Calculated properties

Crystal & Space group & Case & Theory & Remark & Minimum interatomic distance r_min for Mn-Mn pairs [Å] & Smallest separation between any manganese atom and its nearest molybdenum neighbour [Å] & Minimum interatomic distance r_min for Mo-Mo pairs [Å] \\
\hline
Mo & Im-3m & randomly placed Mn atoms on Mo sites, 12.0 per 100 lattice sites, begun with parallel moments & DFT (PBEsol) & from only two cells & 2.64 & 2.58 & 2.58 \\